Simulation summary

At the ωB97M-V//ωB97X-D3(BJ) level, the gas-phase dissociative ionization e⁻ + Pd(NH2)(hfac) → Pd(NH2)⁺ + hfac + 2 e⁻ (hfac: hexafluoroacetylacetonato) (remark: not checked against measurements) shows a 0 K thermochemical limit for the reaction of 10.79 eV.

At the ωB97M-V//ωB97X-D3(BJ) level, the gas-phase dissociative electron attachment e⁻ + Y(vinyl)3 → Y(vinyl)2 + C2H3⁻ (remark: not checked against measurements) shows a 0 K thermochemical limit for the reaction of 2.89 eV.

At the ωB97M-V//ωB97X-D3(BJ) level, the AsH₂⁻ + NiPr₂ channel of dissociative attachment to AsH₂(NiPr₂) in the gas phase (remark: not checked against measurements) shows a 0 K thermochemical limit for the reaction of 0.97 eV.

According to PBE0-D3(BJ)//ωB97X-D3(BJ), the gas-phase dissociative ionization e⁻ + BH(tBu)2 → B(tBu)2 + H⁺ + 2 e⁻ (remark: not checked against measurements) has a 0 K thermochemical limit for the reaction of 17.83 eV.